{"formula": "Y2ZrInN", "sg": "P4/mmm", "xc": "SevenNet-0 (machine-learned potential)", "elastic stiffness coefficient c44 [GPa]": 28.71, "isotropic Poisson ratio (VRH)": 0.320, "longitudinal wave velocity of the polycrystalline aggregate [km s⁻¹]": 4.747, "isotropic aggregate VS [km s⁻¹]": 2.441, "θD from elastic constants [K]": 294.6}